PBEsol predicts that N at the coincidence interface of Cu(111) with Al-terminated wurtzite AlN(0001) (one solute atom per 0.72 nm², matched at 13:9 surface cells, rotated by 13.9°, AlN strained by -2.2% and -2.2%) (remark: not checked against measurements; an idealized interface, with no sites tried inside the AlN) has an E_seg,min (from a bulk Cu interstitial site, negative if bound) of -1.69 eV.